First-principles data

formula	symmetry	case	theory	remark	result
tetragonal intermetallic Ir12Co2Ni	I4/m, no. 87	(001) in-plane biaxial strain of -0.8%	PBEsol	-	volume 13.3 Å³/atom
Cd3In	Pm-3m	+0.8% biaxial strain in the (001) plane	PBEsol	-	lowest optical phonon at the zone centre (negative if imaginary) 58.84 cm⁻¹
tetragonal copper gallium telluride (CuGa2Te4)	I-42m, no. 121	relaxed from the Fmm2 structure	LDA	-	bulk modulus 42 GPa
Y4C3	R-3m	at 4 GPa	r2SCAN	-	volume 18.7 Å³/atom
tetragonal intermetallic Ti2NiZn5	I4/mmm, no. 139	-	v2-sregTM	-	density of states within about 0.2 eV of the Fermi level 0.694 states/eV per atom
hexagonal In5C3As	P63mc, no. 186	-	PBEsol	-	density of states within about 0.4 eV of the Fermi level 0.146 states/eV per atom
monoclinic In3AlGaPAs4	C2, no. 5	-	PBEsol	-	theoretical band gap 0.24 eV
Zn3PbTe4	P-43m	-	EV93	doubtful: the gap is so narrow that the bands may be inverted	hole mass (harmonic mean over directions) 0.553 m_e
C2H6Zn	P21/c	at 2 GPa	HSE12s	-	theoretical band gap 5.38 eV
tetragonal Ca4Mn4P4CN3	I4mm, no. 107	-	LDA	-	net magnetic moment 0.24 μB/atom
tetragonal intermetallic MnPt3Ni12	P4/mmm, no. 123	-	HSE06	-	net magnetic moment 0.99 μB/atom
L10 NiPd	P4/mmm, no. 123	-	r2SCAN	-	lowest optical phonon at the zone centre (negative if imaginary) 187.5 cm⁻¹
orthorhombic ordered HgSe0.6Te0.4	Imm2, no. 44	-	Stillinger-Weber (force field)	without LO-TO splitting	highest zone-center phonon frequency 210 cm-1
Y9In3O2	P-3m1	-	PBEsol	-	formation energy -1.17 eV/atom
Pb2CPNIBr	Pm	-	HLE17	-	mean electron effective mass 0.84 m_e
tetragonal intermetallic Ag4CuAl5	P4/mmm, no. 123	using the Rh4CuAl5 cell parameters	r2SCAN	doubtful: two programs disagree under PBEsol	refractive index at 193 nm 0.817; extinction coefficient at 193 nm 1.656
Sr5LaN4	C2/m	-	vdW-DF-cx	doubtful: the average over energy may be far from the value at the Fermi level itself, and can even change the other way	density of states within about 0.2 eV of the Fermi level 0.295 states/eV per atom
trigonal magnesium manganese fluoride (MgMnF6)	P312, no. 149	-	WC	-	formation energy -2.74 eV/atom
CsCl-type strontium monosulfide	-	-	AM05	-	mean electron effective mass 0.34 m_e
orthorhombic cadmium mercury oxide (Cd2HgO3)	Imm2, no. 44	-	MACE-MPA-0 (machine-learned potential)	-	formation energy -0.86 eV/atom
Pt6Al8Si	R-3	on the lattice of Pt6Ga8Si	SCAN+rVV10	-	density of states within about 0.4 eV of the Fermi level 0.183 states/eV per atom
tetragonal ordered InAs0.25Sb0.75	I-42m, no. 121	-	SOGGA	-	bulk modulus 47 GPa
monoclinic manganese gallium oxide (Mn7Ga2O6)	C2/m, no. 12	-	HSE06	-	net magnetic moment 2.09 μB/atom
orthorhombic intermetallic Hf2Zr4MnSn2	Amm2, no. 38	-	HSE06	-	volume 21.2 Å³/atom
monoclinic gold zinc indium selenide (AuZnInSe3)	Cc, no. 9	P1 atomic arrangement with 71% mixed pairs	PET-OMAD-S (machine-learned potential)	-	volume 25.4 Å³/atom
orthorhombic ordered MoAs0.5P0.5	Pmm2, no. 25	-	PBEsol+DMFT	-	largest lasting moment of a d shell in the paramagnet 0.097 μB; largest instantaneous moment of a d shell 1.750 μB; mass enhancement of the quasiparticles 1.120
monoclinic Ag3SbO4	C2/c, no. 15	-	SevenNet-0 (machine-learned potential)	-	lowest optical phonon at the zone centre (negative if imaginary) 20.53 cm⁻¹
tetragonal Ag2Bi2ZrO4Se2	I4/mmm, no. 139	(001) in-plane biaxial strain of -1.5%	mBJ	-	mean electron effective mass 0.32 m_e
Ca2Pd3Ga	R-3m	-	PBEsol	-	volume 18.3 Å³/atom
cubic chromium silver zinc oxide (Cr4AgZnO8)	F-43m, no. 216	-	r2SCAN	doubtful: two programs disagree under PBEsol	largest spin moment on one atom 2.465 μB
hexagonal intermetallic TaZnPd6	P-6m2, no. 187	-	PBEsol	-	formation energy -0.43 eV/atom
orthorhombic Ba2HfSTe2Se	Immm, no. 71	-	LDA	-	theoretical band gap 0.15 eV